Relaxed structures from a DFT study of the reaction Et* + H* → C2H6 (ligand's removal by adsorbed hydrogen; following C2H6 → Et* + H*) on bare W(110)

They can include metastable forms and reference structures, such as a clean host or a free molecule. Learned potentials proposed many of the starting structures, and made any amorphous part.

A slab (C2H6W64), relaxed in r2SCAN+rVV10 with the first 32 atoms held:
72
Lattice="10.9511 0 0 -3.6504 10.3248 0 0 0 22.5" pbc="T T F"
W 0.913 1.291 6
W 3.65 1.291 6
W 6.388 1.291 6
W 9.126 1.291 6
W 0 3.872 6
W 2.738 3.872 6
W 5.475 3.872 6
W 8.213 3.872 6
W -0.913 6.453 6
W 1.825 6.453 6
W 4.563 6.453 6
W 7.301 6.453 6
W -1.825 9.034 6
W 0.913 9.034 6
W 3.65 9.034 6
W 6.388 9.034 6
W 0 0 8.235
W 2.738 0 8.235
W 5.476 0 8.235
W 8.213 0 8.235
W -0.913 2.581 8.235
W 1.825 2.581 8.235
W 4.563 2.581 8.235
W 7.301 2.581 8.235
W -1.825 5.162 8.235
W 0.913 5.162 8.235
W 3.65 5.162 8.235
W 6.388 5.162 8.235
W -2.738 7.744 8.235
W 0 7.744 8.235
W 2.738 7.744 8.235
W 5.475 7.744 8.235
W 0.905 1.295 10.483
W 3.649 1.293 10.477
W 6.388 1.29 10.476
W 9.116 1.286 10.468
W 0.001 3.871 10.482
W 2.732 3.875 10.49
W 5.474 3.869 10.474
W 8.214 3.866 10.478
W -0.909 6.454 10.479
W 1.825 6.463 10.475
W 4.562 6.456 10.477
W 7.3 6.454 10.475
W -1.825 9.037 10.473
W 0.913 9.035 10.478
W 3.649 9.035 10.481
W 6.389 9.033 10.482
W 0.011 0 12.63
W 2.735 0.001 12.631
W 5.471 0.006 12.636
W 8.216 0.011 12.637
W 4.572 2.578 12.644
W 7.311 2.594 12.638
W 6.387 5.16 12.638
W 9.074 5.198 12.633
W -0.01 7.73 12.644
W 2.723 7.736 12.642
W 5.461 7.745 12.636
W 8.207 7.753 12.645
W -0.904 2.604 12.678
W 1.801 2.581 12.705
W 0.872 5.171 12.677
W 3.654 5.179 12.65
H 3.333 3.509 13.733
C 0.605 3.416 14.439
H -0.496 3.134 14.612
H 0.538 4.543 14.634
H 1.406 1.781 15.646
C 1.314 2.866 15.697
H 2.311 3.292 15.798
H 0.741 3.119 16.594

A slab (C2H6W64), relaxed in r2SCAN+rVV10 with the first 32 atoms held:
72
Lattice="10.9511 0 0 -3.6504 10.3248 0 0 0 22.5" pbc="T T F"
W 0.913 1.291 6
W 3.65 1.291 6
W 6.388 1.291 6
W 9.126 1.291 6
W 0 3.872 6
W 2.738 3.872 6
W 5.475 3.872 6
W 8.213 3.872 6
W -0.913 6.453 6
W 1.825 6.453 6
W 4.563 6.453 6
W 7.301 6.453 6
W -1.825 9.034 6
W 0.913 9.034 6
W 3.65 9.034 6
W 6.388 9.034 6
W 0 0 8.235
W 2.738 0 8.235
W 5.476 0 8.235
W 8.213 0 8.235
W -0.913 2.581 8.235
W 1.825 2.581 8.235
W 4.563 2.581 8.235
W 7.301 2.581 8.235
W -1.825 5.162 8.235
W 0.913 5.162 8.235
W 3.65 5.162 8.235
W 6.388 5.162 8.235
W -2.738 7.744 8.235
W 0 7.744 8.235
W 2.738 7.744 8.235
W 5.475 7.744 8.235
W 0.916 1.293 10.473
W 3.656 1.287 10.482
W 6.388 1.293 10.482
W 9.121 1.296 10.483
W 0.001 3.872 10.479
W 2.738 3.874 10.474
W 5.484 3.865 10.492
W 8.216 3.872 10.481
W -0.914 6.45 10.485
W 1.824 6.453 10.479
W 4.561 6.451 10.476
W 7.303 6.452 10.477
W -1.822 9.036 10.484
W 0.914 9.024 10.469
W 3.649 9.032 10.479
W 6.395 9.033 10.472
W 0.006 -0.001 12.646
W 2.736 0.008 12.626
W -0.9 2.573 12.626
W 1.836 2.583 12.64
W 0.917 5.164 12.64
W 9.123 5.151 12.642
W 5.477 7.741 12.641
W 8.218 7.728 12.641
W 0.006 7.752 12.643
W 2.747 7.752 12.643
W 4.614 10.277 12.621
W 5.511 0.001 12.669
W 4.534 2.598 12.675
W 7.308 2.552 12.745
W 3.637 5.182 12.652
W 6.408 5.183 12.653
H 4.932 4.312 13.741
C 5.781 1.678 14.378
H 5.605 0.592 14.671
H 7.911 2.516 14.661
H 4.84 2.179 14.753
C 6.948 2.199 15.212
H 6.667 3.08 15.788
H 7.347 1.422 15.865

A slab (C2H6W64), relaxed in r2SCAN+rVV10 with the first 32 atoms held:
72
Lattice="10.9511 0 0 -3.6504 10.3248 0 0 0 22.5" pbc="T T F"
W 0.913 1.291 6
W 3.65 1.291 6
W 6.388 1.291 6
W 9.126 1.291 6
W 0 3.872 6
W 2.738 3.872 6
W 5.476 3.872 6
W 8.213 3.872 6
W -0.913 6.453 6
W 1.825 6.453 6
W 4.563 6.453 6
W 7.301 6.453 6
W -1.825 9.034 6
W 0.913 9.034 6
W 3.65 9.034 6
W 6.388 9.034 6
W 0 0 8.235
W 2.738 0 8.235
W 5.476 0 8.235
W 8.213 0 8.235
W -0.913 2.581 8.235
W 1.825 2.581 8.235
W 4.563 2.581 8.235
W 7.301 2.581 8.235
W -1.825 5.162 8.235
W 0.913 5.162 8.235
W 3.65 5.162 8.235
W 6.388 5.162 8.235
W -2.738 7.744 8.235
W 0 7.744 8.235
W 2.738 7.744 8.235
W 5.476 7.744 8.235
W 0.911 1.294 10.482
W 3.651 1.28 10.474
W 6.385 1.289 10.48
W 9.128 1.29 10.477
W 0 3.876 10.473
W 2.746 3.869 10.485
W 5.469 3.874 10.483
W 8.213 3.875 10.479
W 1.832 6.447 10.477
W 4.571 6.445 10.482
W -0.912 6.454 10.475
W 7.311 6.456 10.47
W -1.823 9.034 10.482
W 0.913 9.032 10.474
W 3.65 9.031 10.474
W 6.388 9.033 10.482
W 0.001 0 12.644
W 5.504 0.005 12.642
W 7.351 2.539 12.633
W -0.905 2.576 12.648
W 1.792 2.583 12.633
W 9.107 5.149 12.644
W 0.895 5.151 12.622
W -2.73 7.736 12.636
W 0.012 7.747 12.635
W 2.748 7.757 12.62
W 5.482 7.757 12.629
W 4.6 2.575 12.695
W 6.391 5.141 12.664
W 3.65 5.165 12.722
W -0.895 10.32 12.656
W 4.577 10.318 12.651
H 3.097 1.701 13.73
C 4.898 4.311 14.408
H 3.029 5.573 14.635
H 4.953 3.221 14.707
H 5.924 4.678 14.708
C 3.84 5.018 15.238
H 3.255 4.318 15.835
H 4.264 5.812 15.852

A slab (C2H6W64), relaxed in r2SCAN+rVV10 with the first 32 atoms held:
72
Lattice="10.9511 0 0 -3.6504 10.3248 0 0 0 27.5" pbc="T T F"
W 0.913 1.291 6
W 3.65 1.291 6
W 6.388 1.291 6
W 9.126 1.291 6
W 0 3.872 6
W 2.738 3.872 6
W 5.476 3.872 6
W 8.213 3.872 6
W -0.913 6.453 6
W 1.825 6.453 6
W 4.563 6.453 6
W 7.301 6.453 6
W -1.825 9.034 6
W 0.913 9.034 6
W 3.65 9.034 6
W 6.388 9.034 6
W 0 0 8.235
W 2.738 0 8.235
W 5.476 0 8.235
W 8.213 0 8.235
W -0.913 2.581 8.235
W 1.825 2.581 8.235
W 4.563 2.581 8.235
W 7.301 2.581 8.235
W -1.825 5.162 8.235
W 0.913 5.162 8.235
W 3.65 5.162 8.235
W 6.388 5.162 8.235
W -2.738 7.744 8.235
W 0 7.744 8.235
W 2.738 7.744 8.235
W 5.476 7.744 8.235
W 0.911 1.294 10.482
W 3.651 1.28 10.474
W 6.385 1.289 10.48
W 9.128 1.29 10.477
W 0 3.876 10.474
W 2.746 3.869 10.485
W 5.469 3.874 10.483
W 8.213 3.875 10.479
W 1.832 6.447 10.476
W 4.571 6.445 10.482
W -0.912 6.454 10.475
W 7.311 6.456 10.471
W -1.823 9.034 10.482
W 0.913 9.032 10.474
W 3.65 9.031 10.474
W 6.388 9.033 10.482
W 0.001 0 12.644
W 5.504 0.005 12.642
W 7.351 2.539 12.633
W -0.905 2.576 12.648
W 1.792 2.583 12.633
W 9.107 5.149 12.644
W 0.895 5.151 12.622
W -2.73 7.736 12.636
W 0.012 7.747 12.635
W 2.748 7.757 12.62
W 5.482 7.756 12.629
W 4.6 2.575 12.695
W 6.391 5.141 12.664
W 3.65 5.165 12.722
W -0.895 10.32 12.656
W 4.577 10.318 12.651
H 3.097 1.701 13.73
C 4.899 4.311 14.408
H 3.03 5.572 14.637
H 4.953 3.221 14.707
H 5.925 4.677 14.708
C 3.84 5.016 15.239
H 3.255 4.316 15.835
H 4.265 5.809 15.854
